Calculated properties

According to ωB97M-V/SMD//B3LYP-D4 with 12 explicit outer waters, the reaction [TaF5(H2O)2] + F⁻ ⇌ [TaF6]⁻ + 2 H2O in aqueous solution (remark: this method missed its lab check; the method's mean absolute error on like measurements is 1.8 log units) has a log10 of the binding constant at 25 °C of 5.5 and a standard Gibbs energy of reaction at 25 °C of -31.2 kJ/mol. At the HSE06 level, oxygen replacing carbon adjacent to hydrogen in an interstitial position in 4H-SiC (lowest-energy configuration for each charge state) (remark: not checked against measurements) shows a relaxation volume (charge +1, Fermi level at the valence band top) of 3.4 Å³, a relaxation volume (charge +1, Fermi level at the conduction band bottom) of 3.8 Å³, a slope of the formation energy with tensile biaxial strain in the (001) plane (charge +1, Fermi level at the valence band top) of -146 meV/%, a slope of the formation energy with tensile strain under uniaxial stress along [100] (charge +1, Fermi level at the valence band top, minimum over orientations) of -156 meV/% and a slope of the formation energy with tensile strain under uniaxial stress along [100] (charge +1, Fermi level at the valence band top, maximum over orientations) of 12 meV/%. At the r2SCAN on r2SCAN+rVV10 geometries level, the reaction Si-C + HCl → Si-Cl + H-C of one molecule with one Si-C bond in organosilicate glass (SiCOH) with CH2 as a quarter of its bridges (modelled as Si32C16O48H32) (at one 1.86 Å bond picked as typical, with the attacked Si bonded to 2 O and 2 C, and the leaving C to 2 H and 2 Si at angles of 107°, 110° and 115° to the bond) (remark: not checked against measurements; the glass is a bond-switching model) shows an energy of the molecule beside the bond before it reacts (relative to the free gas and the empty glass) of 0.31 eV. According to RPBE on r2SCAN+rVV10 geometries, a short-circuited capacitor of tetragonal P4mm BaTiO3(001) with Ni-terminated NiAl(001) electrodes (16 cation planes thick, ending in TiO2 below and BaO above, CsCl-type NiAl strained to fit the film, abrupt single-domain model, polarized toward the top interface) (remark: not checked against measurements; a band edge is near the Fermi level in r2SCAN+rVV10, so carriers may spill into the film) has an out-of-plane electric field in the film (negative if it opposes the polarization) of 0.0 MV/cm. At the RPBE on rev-vdW-DF2 geometries level, one Ti atom on free-standing pristine monolayer 1H-NbS2 (remark: the same calculation in r2SCAN+rVV10 missed its lab check) shows a binding energy (at its deepest site, against the free atom, positive if bound) of 6.26 eV and an energy relative to the free atom (at the transition state for passing through) of -3.03 eV. At the HSE06 on r2SCAN geometries level, an H atom (neighbours Zn at 1.69 Å (which has 4 O), Ga at 2.10 Å (4 O); nearest O at 2.20 and 2.25 Å) with the most spin in its sphere at interstitial H (charge 0; as H on metal; nearest metals Zn at 1.7 Å, Ga at 2.1 Å, Zn at 2.8 Å, Ga at 3.2 Å and In at 3.4 Å) in amorphous InGaZnO4 (cooled at 3 K/ps) (remark: a learned potential made the glass; this form is never the stable one in HSE06) shows a net s spin on the atom (in its PAW sphere) of 0.254 electrons. At the RPBE-D3//r2SCAN+rVV10 level, Si(OEt)4 adsorbed on Si(110), with one H on each top Si atom (0.80 intact molecules per nm²) (remark: not checked against measurements) shows an adsorption energy (negative if bound) of -0.59 eV. According to HSE06 on r2SCAN geometries, a Ga atom (neighbours O at 1.89, 1.91, 1.92, 1.93 and 2.13 Å; nearest metal Zn at 2.78 Å; 4.65 Å from the defect) at an O vacancy (charge +1; the missing O was bonded to 3 Ga; nearest metals Ga at 1.8 Å, Ga at 2.0 Å, Ga at 2.3 Å, Ga at 3.2 Å and Ga at 3.7 Å) in amorphous gallium zinc oxide with an atomic Ga:Zn ratio of 5:1 (remark: not checked against measurements; a learned potential made the glass; this method's Ga and In couplings were 30 to 70% too small in two measured radicals; the isotropic part lacks core polarization; this form is never the stable one in HSE06) has an isotropic ⁶⁹Ga hyperfine coupling of 55.4 MHz, a principal ⁶⁹Ga hyperfine value (smallest in size) of 52.8 MHz, a principal ⁶⁹Ga hyperfine value (middle in size) of 52.9 MHz and a principal ⁶⁹Ga hyperfine value (largest in size) of 60.5 MHz. According to ωB97X-D3(BJ), gaseous Ir(CO)(CNMe)⁺ (singlet, cation of: carbonyl(methyl isocyanide)iridium) (remark: a ground state's spin is unsure; the ion may have a lower form) has a shortest Ir-C distance (center to ligand) of 1.814 Å, a longest Ir-C distance (center to ligand) of 1.874 Å and a C-Ir-C angle of 89 degrees. According to r2SCAN+rVV10//rev-vdW-DF2, CH3OH adsorbed on a (111) rhodium surface already carrying 1.9 acetylacetonate groups per square nanometer (1.57 nm² cell, acac: acetylacetonate) (remark: the same calculation in rev-vdW-DF2 missed its lab check on clean surfaces; the slab's lower magnetic state isn't used; the clean surface's cell may differ in width) has a change in adsorption energy from the clean surface (positive if weaker) of -0.32 eV. At the ωB97M-V/C-PCM//B3LYP-D4 with no outer waters level, the aqueous equilibrium [Cu(H2O)6]²⁺ + C4H4O6²⁻ ⇌ [Cu(C4H4O6)(H2O)3] + 3 H2O (ligand, in any protonation state: L-tartrate) (remark: the same calculation in ωB97M-V/SMD missed its lab check) shows a log10 of the binding constant at 25 °C of 19.2. According to PBEsol ΔSCF on r2SCAN+rVV10 geometries, a surface O atom (bonded to Si, and to Hf of the adsorbate; 0.3 Å below the adsorbate-free surface's top heavy atom) beside the adsorbed product of the step Hf-O-H* + Ti(OMe)4 → Hf-O-Ti(OMe)3* + MeOH (earlier: HfCl4 binds at O-H and loses Cl as HCl, then H2O replaces the grafted group's Cl with OH, releasing HCl (three times)) on low-cristobalite SiO2 (101) facet terminated by single silanols at 4.9/nm² (surface coverage 0.61 nm⁻²) (remark: its lab check passed, but had no case like this; the product may have lower forms) has a core-level O 1s binding energy (from the vacuum level of the adsorbate-free surface, calibrated to one measured line) of 536.76 eV and a core-level O 1s binding-energy shift (relative to the substrate's own line) of -1.18 eV. According to HSE06, boron replacing aluminum adjacent to a missing aluminum atom in AlN (charge -2, spin 1/2, about C1 symmetry, nucleus: Al with 4 N at 1.88 to 1.94 Å, 1.94 Å from the atom with the most spin) (remark: the isotropic part lacks core polarization) has an isotropic ²⁷Al hyperfine coupling a of -29.0 MHz and an axial ²⁷Al hyperfine coupling b (A∥ = a + 2b) of 0.79 MHz. At the r2SCAN+rVV10 level, one Re atom on free-standing monolayer 1H-MoS2 with one S vacancy in the upper face (where it lands from above) (remark: this method missed its lab check) shows a height above the sheet's mid-plane of 1.87 Å. According to RPBE//r2SCAN+rVV10, the reaction Zn* + 2 H(Me2amd)(g) → Zn vacancy holding 2 H + Zn(Me2amd)2(g) (Me2amd = N,N'-dimethylacetamidinate) at a top Zn atom (originally bonded to 3 O) on bare (10-10) face of hexagonal wurtzite ZnO (1.34 nm² surface cell) (remark: r2SCAN+rVV10 missed its lab check on which materials etch) has an overall reaction energy per atom removed of -0.06 eV. According to B2GP-PLYP-D3(BJ)//ωB97X-D3(BJ), the gas-phase dissociative ionization e⁻ + ZrCpF → ZrCp + F⁺ + 2 e⁻ (remark: not checked against measurements; a ground state's spin is unsure) has a thermochemical threshold energy at 0 K of 24.41 eV. At the r2SCAN-D4/SMD//B3LYP-D4 level, NH2O⁻-mediated Si–O bond scission in the SiO2 model cluster Si(OSiH3)F2-OSiH3 in water (associative attack at 1 molar etchant, with 3 more water molecules included explicitly) (remark: this method missed its lab check; the change with temperature is unreliable) shows a log10 of the Eyring rate per bond in s⁻¹ (80 °C, 1 mol/L of etchant) of 3.5. At the harmonic transition-state theory on optB88-vdW//rev-vdW-DF2 level, *CH2C(CH2)CHO → *CH2C(CH2)CO + *H over Ru(0001) (remark: the same calculation in rev-vdW-DF2 missed its lab check on barriers) shows a log10 of the forward rate constant in s⁻¹ (200 °C) of 9.9, a log10 of the forward rate constant in s⁻¹ (300 °C) of 10.5, a log10 of the forward rate constant in s⁻¹ (400 °C) of 10.9 and a log10 of the backward rate constant in s⁻¹ (300 °C, per site at unit coverages) of 8.5. At the PBEsol level, polar orthorhombic (Pca21) Hf0.5Zr0.5O2 with Al on 6.25% of the cation sites, Gd on 6.25% of the cation sites and compensating vacancies on 3.12% of the O sites (stress-free, one quasi-random Hf14Zr14Al2Gd2O62 cell, single domain, axis 1 the long one and 3 along the polarization as counted from fluorite) (remark: not checked against measurements; uncertain, as one strain is very soft) shows a piezoelectric constant d31 of 1.7 pm/V, a piezoelectric constant d32 of -2.6 pm/V, a piezoelectric constant d15 of -4.4 pm/V and a piezoelectric constant d24 of 22.1 pm/V. According to ωB97M-V/SMD//B3LYP-D4 with no outer waters, the aqueous [HfF6]²⁻ ion (octahedral structure, 2S + 1 = 1) has a lowest Wiberg bond order from Hf to F of 0.58 and a highest Wiberg bond order from Hf to F of 0.59. At the ωB97M-V/SMD//B3LYP-D4 level, the aqueous cleavage of the Si-Si bond of SiH(OH)-Si on an edge of a ten-atom cage cut from silicon and capped with H, as on a (100) face (a cluster model of silicon) by OH⁻ (3 further explicit waters, etchant at 1 mol/L, associative path) (remark: this method missed its lab check) shows an electronic energy of the product complex relative to the separated reactants of -150.5 kJ/mol. At the LAK on r2SCAN geometries level, an O atom (neighbours Zn at 1.91 Å (which has 3 O), Zn at 1.99 Å (4 O), Zn at 2.14 Å (5 O), In at 2.24 Å (4 O); 3.3 Å from the defect) at an O vacancy holding one H (charge 0; as H on metal; the missing O was bonded to 1 In and 2 Zn; nearest metals Zn at 1.8 Å, Zn at 2.0 Å, In at 2.1 Å, In at 3.2 Å and Zn at 3.3 Å) in amorphous In-Zn oxide (In:Zn = 1:2) (remark: a learned potential made the glass; it may ionize in a larger cell; this form is never the stable one in HSE06) shows a net s spin on the atom (in its PAW sphere) of 0.011 electrons and a net p spin on the atom (in its PAW sphere) of 0.044 electrons. According to DD-PBE0 on HSE06 geometries, copper replacing aluminum in α-Al2O3 (space group R-3c) (charge -1, spin 1/2, about C1 symmetry, nucleus: Al with 6 O at 1.84 to 1.98 Å, 3.54 Å from the atom with the most spin) has a quadrupole coupling eQVzz/h of ²⁷Al of 2.43 MHz and a net spin on the atom (in its Voronoi cell) of 0.002 electrons. At the RPBE ΔSCF on r2SCAN+rVV10 geometries level, a Cl atom (bonded to Al and 2 Ru of the surface; one of 2 alike) of reacted SiMe2Cl2 (split into C2H6Si (on Ru) and 2 × Cl (on Al and Ru)) on clean RuAl(110) slab (surface coverage 1.00 nm⁻²) (remark: not checked against measurements; other products may be lower) shows a core-level Cl 2p3/2 binding-energy shift (relative to Cl bonded to Si in gaseous SiMe2Cl2, after adding the adsorbate-free surface's work function) of -2.27 eV.